First-principles data

* Mo3Al (Pm-3n), free-standing 0.43 nm thick (100) film, 3 atomic layers, both faces Al/Mo-terminated: r2SCAN meta-GGA (remark: not checked against measurements; magnetic here, unlike the bulk, perhaps spuriously) E − E_bulk per atom (0 K, μ of excess atoms set to that of metallic Al) 1.192 eV/atom, E_excess/A_nominal at 0 K (surplus atoms vs. metallic Al) 2.73 J m⁻²
* NbP (I41md), isolated [110] wire in vacuum, 0.78 nm in diameter,, 14 atoms per repeat, as Nb7P7: r2SCAN meta-GGA (remark: not checked against measurements; magnetic here, unlike the bulk, perhaps spuriously) per-atom excess energy E_exc vs. bulk (0 K) 1.128 eV/atom, surface excess energy based on nominal area at 0 K 2.18 J m⁻²
* Cu (Fm-3m), freestanding 1.79-nm-thick (100)-oriented thin film, 10 atomic layers: PBEsol on rescaled r2SCAN geometries (remark: not checked against measurements) per-atom excess energy E_exc vs. bulk (0 K) 0.141 eV/atom, surface excess energy based on nominal area at 0 K 1.78 J m⁻²
* W (Im-3m), isolated [100] wire in vacuum, 1.7 nm in diameter,, 45 atoms per repeat: r2SCAN meta-GGA (remark: not checked against measurements) per-atom excess energy E_exc vs. bulk (0 K) 0.918 eV/atom, surface excess energy based on nominal area at 0 K 3.91 J m⁻²
* Ta (Im-3m), isolated [100] wire in vacuum, 1.06 nm in diameter,, 16 atoms per repeat: r2SCAN meta-GGA (remark: not checked against measurements; magnetic here, unlike the bulk, perhaps spuriously) per-atom excess energy E_exc vs. bulk (0 K) 1.132 eV/atom, surface excess energy based on nominal area at 0 K 2.64 J m⁻²
* TiSi2 (Fddd), freestanding 0.85-nm-thick (001)-oriented thin film, with a the shortest axis and c the longest, 4 atomic layers: r2SCAN meta-GGA (remark: not checked against measurements) per-atom excess energy E_exc vs. bulk (0 K) 0.416 eV/atom, surface excess energy based on nominal area at 0 K 2.03 J m⁻²
* NbAs (I41md), isolated [110] wire in vacuum, 0.8 nm in diameter,, 14 atoms per repeat, as Nb7As7: RPBE on rescaled r2SCAN geometries (remark: not checked against measurements; partly reconstructed from the ideal cut) per-atom excess energy E_exc vs. bulk (0 K) 0.627 eV/atom, surface excess energy based on nominal area at 0 K 1.12 J m⁻²
* RuSi (Pm-3m), isolated [110] wire in vacuum, 0.78 nm in diameter,, 16 atoms per repeat, as Ru8Si8: r2SCAN meta-GGA (remark: not checked against measurements; magnetic here, unlike the bulk, perhaps spuriously) per-atom excess energy E_exc vs. bulk (0 K) 0.960 eV/atom, surface excess energy based on nominal area at 0 K 2.43 J m⁻²
* TaAs (I41md), freestanding 1.17-nm-thick (001)-oriented thin film, 8 atomic layers, unlike faces with the top one Ta-terminated: PBEsol on rescaled r2SCAN geometries (remark: not checked against measurements) per-atom excess energy E_exc vs. bulk (0 K) 0.438 eV/atom, surface excess energy based on nominal area at 0 K 2.39 J m⁻²
* VSi2 (P6222), freestanding 0.21-nm-thick (0001)-oriented thin film, 1 atomic layer: PBEsol on rescaled r2SCAN geometries (remark: not checked against measurements) per-atom excess energy E_exc vs. bulk (0 K) 1.720 eV/atom, surface excess energy based on nominal area at 0 K 2.33 J m⁻²
* Co (Fm-3m), free-standing 0.56 nm diameter [111] nanowire, 14 atoms per repeat: r2SCAN on rescaled PBEsol geometries (remark: not checked against measurements) per-atom excess energy E_exc vs. bulk (0 K) 1.390 eV/atom, surface excess energy based on nominal area at 0 K 2.90 J m⁻²
* Rh (Fm-3m), free-standing 3.08 nm thick (111) film, 14 atomic layers: RPBE on rescaled r2SCAN geometries (remark: not checked against measurements) per-atom excess energy E_exc vs. bulk (0 K) 0.102 eV/atom, surface excess energy based on nominal area at 0 K 1.78 J m⁻²